## amorphous In-Ga-Zn oxide (In:Ga:Zn = 1:3:6), In atom (neighbours O at 2.06, 2.14, 2.16, 2.18 and 2.25 Å; nearest metal Zn at 3.04 Å; 5.19 Å from the defect) at an O vacancy with one H 4.0 Å away (charge 0; as H on metal; the missing O was bonded to 1 Ga and 3 Zn; the metals nearest to the vacant site are Zn at 1.6 Å, Zn at 1.7 Å, Zn at 1.8 Å, Zn at 3.5 Å and Zn at 3.5 Å)
r2SCAN meta-GGA results
remark: not checked against measurements; a learned potential made the glass; this method's Ga and In couplings were 30 to 70% too small in two measured radicals; the isotropic part lacks core polarization; this form is never the stable one in HSE06
¹¹⁵In Fermi contact hyperfine coupling: 50.7 MHz
smallest-magnitude eigenvalue of the In-115 hyperfine matrix: 48.6 MHz
¹¹⁵In HFCC (intermediate-magnitude principal component): 49.3 MHz
A_max(¹¹⁵In) (hyperfine principal value of largest magnitude): 54.4 MHz

## amorphous InGaZnO4 of low density (5.24 g/cm³), In atom (neighbours O at 2.09, 2.14, 2.15, 2.19, 2.25 and 2.36 Å; nearest metal Ga at 2.97 Å; 5.24 Å from the defect) at an O vacancy holding one H (charge 0; as H on metal; the missing O was bonded to 1 In and 2 Zn; nearest metals Zn at 1.6 Å, Zn at 2.0 Å, In at 2.1 Å, Zn at 3.8 Å and In at 4.0 Å)
HSE06 on r2SCAN geometries results
remark: not checked against measurements; a learned potential made the glass; it may ionize in a larger cell; this method's Ga and In couplings were 30 to 70% too small in two measured radicals; the isotropic part lacks core polarization; this form is never the stable one in HSE06
¹¹⁵In Fermi contact hyperfine coupling: 238 MHz
smallest-magnitude eigenvalue of the In-115 hyperfine matrix: 234 MHz
¹¹⁵In HFCC (intermediate-magnitude principal component): 234 MHz
A_max(¹¹⁵In) (hyperfine principal value of largest magnitude): 245 MHz

## non-crystalline In–Ga–Zn oxide with [In]:[Ga]:[Zn] = 2:3:1, In atom (neighbours O at 2.12, 2.13 and 2.20 Å; H at 1.93 Å; nearest metal Ga at 2.85 Å; 1.93 Å from the defect) at an O vacancy holding one H (charge 0; as H on metal; the missing O was bonded to 2 In, 1 Ga and 1 Zn; nearest metals In at 2.0 Å, Zn at 2.2 Å, Ga at 2.4 Å, In at 2.9 Å and Ga at 3.5 Å)
LAK on r2SCAN geometries results
remark: not checked against measurements; a learned potential made the glass; it may ionize in a larger cell; the isotropic part lacks core polarization; this form is never the stable one in HSE06
¹¹⁵In Fermi contact hyperfine coupling: 669 MHz
smallest-magnitude eigenvalue of the In-115 hyperfine matrix: 599 MHz
¹¹⁵In HFCC (intermediate-magnitude principal component): 605 MHz
A_max(¹¹⁵In) (hyperfine principal value of largest magnitude): 802 MHz

## non-crystalline In–Ga–Zn oxide with [In]:[Ga]:[Zn] = 2:1:3, In atom (neighbours O at 2.06, 2.09, 2.11, 2.23 and 2.23 Å; nearest metal Ga at 3.00 Å; 3.19 Å from the defect) at an O vacancy with one H 3.5 Å away (charge 0; as H on metal; the missing O was bonded to 1 Ga and 3 Zn; the metals nearest to the vacant site are Zn at 1.6 Å, Zn at 2.0 Å, Zn at 2.0 Å, Zn at 2.2 Å and Zn at 3.2 Å)
HSE06 on r2SCAN geometries results
remark: not checked against measurements; a learned potential made the glass; this method's Ga and In couplings were 30 to 70% too small in two measured radicals; the isotropic part lacks core polarization; this form is never the stable one in HSE06
¹¹⁵In Fermi contact hyperfine coupling: 96.0 MHz
smallest-magnitude eigenvalue of the In-115 hyperfine matrix: 86.0 MHz
¹¹⁵In HFCC (intermediate-magnitude principal component): 87.0 MHz
A_max(¹¹⁵In) (hyperfine principal value of largest magnitude): 116 MHz

## amorphous In-Ga oxide (In:Ga = 1:2), In atom (neighbours O at 2.09, 2.10, 2.15, 2.16, 2.26 and 2.39 Å; nearest metal In at 3.06 Å; 4.87 Å from the defect) at an O vacancy with one H 2.4 Å away (charge 0; as H on metal; the missing O was bonded to 2 In and 1 Ga; the metals nearest to the vacant site are Ga at 1.7 Å, In at 2.0 Å, In at 2.6 Å, In at 3.1 Å and Ga at 3.5 Å)
r2SCAN meta-GGA results
remark: not checked against measurements; a learned potential made the glass; this method's Ga and In couplings were 30 to 70% too small in two measured radicals; the isotropic part lacks core polarization; this form is never the stable one in HSE06
¹¹⁵In Fermi contact hyperfine coupling: 142 MHz
smallest-magnitude eigenvalue of the In-115 hyperfine matrix: 139 MHz
¹¹⁵In HFCC (intermediate-magnitude principal component): 139 MHz
A_max(¹¹⁵In) (hyperfine principal value of largest magnitude): 147 MHz

## amorphous In-Zn oxide (In:Zn = 1:2), In atom (neighbours O at 2.04, 2.09, 2.14, 2.23 and 2.26 Å; nearest metal Zn at 3.03 Å; 3.67 Å from the defect) at an O vacancy with one H 2.4 Å away (charge 0; as H on metal; the missing O was bonded to 2 In and 1 Zn; the metals nearest to the vacant site are In at 1.8 Å, Zn at 1.8 Å, In at 2.4 Å, In at 3.1 Å and Zn at 3.7 Å)
HSE06 on r2SCAN geometries results
remark: not checked against measurements; a learned potential made the glass; this method's Ga and In couplings were 30 to 70% too small in two measured radicals; the isotropic part lacks core polarization; this form is never the stable one in HSE06
¹¹⁵In Fermi contact hyperfine coupling: 26.4 MHz
smallest-magnitude eigenvalue of the In-115 hyperfine matrix: 24.7 MHz
¹¹⁵In HFCC (intermediate-magnitude principal component): 25.3 MHz
A_max(¹¹⁵In) (hyperfine principal value of largest magnitude): 29.2 MHz

## non-crystalline In–Ga–Zn oxide with [In]:[Ga]:[Zn] = 1:1:4, In atom (neighbours O at 2.17, 2.19, 2.22, 2.22, 2.35 and 2.54 Å; H at 2.13 Å; nearest metal Zn at 3.09 Å; 2.12 Å from the defect) at an O vacancy with one H 2.3 Å away (charge 0; as H on metal; the missing O was bonded to 1 In and 3 Zn; the metals nearest to the vacant site are Zn at 1.7 Å, Zn at 1.8 Å, Zn at 1.8 Å, In at 2.3 Å and Ga at 3.6 Å)
HSE06 on r2SCAN geometries results
remark: not checked against measurements; a learned potential made the glass; it may ionize in a larger cell; this method's Ga and In couplings were 30 to 70% too small in two measured radicals; the isotropic part lacks core polarization; this form is never the stable one in HSE06
¹¹⁵In Fermi contact hyperfine coupling: 119 MHz
smallest-magnitude eigenvalue of the In-115 hyperfine matrix: 109 MHz
¹¹⁵In HFCC (intermediate-magnitude principal component): 110 MHz
A_max(¹¹⁵In) (hyperfine principal value of largest magnitude): 139 MHz